Formula, Case, Functional, Remark, Isotropic ¹⁷O hyperfine coupling [MHz], Principal ¹⁷O hyperfine value (smallest in size) [MHz], Principal ¹⁷O hyperfine value (middle in size) [MHz], Principal ¹⁷O hyperfine value (largest in size) [MHz]
amorphous In-Ga-Zn-O (In:Ga:Zn = 2:3:1), "O atom (neighbours Zn at 1.98 Å (which has 4 O), In at 2.01 Å (3 O), In at 2.11 Å (5 O); 3.01 Å from the defect) at an O vacancy (charge +1; the missing O was bonded to 3 In; nearest metals In at 1.7 Å, In at 2.2 Å, In at 2.3 Å, Ga at 3.1 Å and Zn at 3.4 Å)", DFT (r2SCAN), not checked against measurements; a learned potential made the glass; this form is never the stable one in HSE06, -41.2, -32.8, -33.0, -57.7
InGaZnO₄ quenched into the amorphous state at 3 K ps⁻¹, "O atom (neighbours Ga at 1.84 Å (which has 4 O), Zn at 1.99 Å (4 O), Zn at 2.07 Å (5 O), Zn at 2.31 Å (5 O); 2.62 Å from the defect) at interstitial H (charge 0; as H on metal; nearest metals Zn at 1.7 Å, Ga at 2.1 Å, Ga at 2.6 Å, In at 2.9 Å and In at 3.3 Å)", HSE06 on r2SCAN geometries, a learned potential made the glass; the structure isn't a minimum in HSE06; this form is never the stable one in HSE06, -23.3, -7.5, -7.9, -54.5
amorphous In-Ga-Zn-O (In:Ga:Zn = 1:3:6), "O atom (neighbours Ga at 1.86 Å (which has 3 O), Ga at 1.90 Å (4 O), Zn at 2.15 Å (5 O), Zn at 2.22 Å (4 O); 2.67 Å from the defect) at an O vacancy (charge +1; the missing O was bonded to 1 In, 1 Ga and 2 Zn; nearest metals Ga at 1.9 Å, Zn at 2.0 Å, Zn at 2.3 Å, In at 2.8 Å and Ga at 3.5 Å)", LAK on r2SCAN geometries, not checked against measurements; a learned potential made the glass; this form is never the stable one in HSE06, -71.5, -57.3, -57.8, -99.4
amorphous Ga₂O₃, "O atom (neighbours Ga at 1.85 Å (which has 4 O), Ga at 1.86 Å (4 O), Ga at 1.91 Å (3 O); 2.91 Å from the defect) at an O vacancy holding one H (charge 0; as H on metal; the missing O was bonded to 3 Ga; nearest metals Ga at 1.8 Å, Ga at 2.0 Å, Ga at 2.2 Å, Ga at 3.2 Å and Ga at 3.3 Å)", LAK on r2SCAN geometries, not checked against measurements; a learned potential made the glass; this form is never the stable one in HSE06, -95.0, -87.0, -88.0, -111
amorphous In-Ga-Zn oxide (In:Ga:Zn = 1:3:2), "O atom (neighbours Ga at 1.84 Å (which has 4 O), Ga at 1.88 Å (3 O), Ga at 2.18 Å (5 O); 2.96 Å from the defect) at an O vacancy (charge +1; the missing O was bonded to 3 Ga; nearest metals Ga at 1.7 Å, Ga at 1.9 Å, Ga at 2.2 Å, Ga at 3.4 Å and Ga at 3.5 Å)", DFT (r2SCAN), not checked against measurements; a learned potential made the glass; this form is never the stable one in HSE06, -46.1, -28.1, -28.2, -82.0
amorphous In-Ga-Zn-O (In:Ga:Zn = 3:2:1), "O atom (neighbours Ga at 1.82 Å (which has 3 O), Ga at 1.89 Å (4 O), In at 2.12 Å (6 O); 3.03 Å from the defect) at an O vacancy (charge +1; the missing O was bonded to 1 In and 2 Ga; nearest metals In at 2.1 Å, Ga at 2.2 Å, Ga at 2.4 Å, Ga at 3.2 Å and In at 3.8 Å)", DFT (r2SCAN), not checked against measurements; a learned potential made the glass; this form is never the stable one in HSE06, -71.2, -60.3, -60.4, -92.8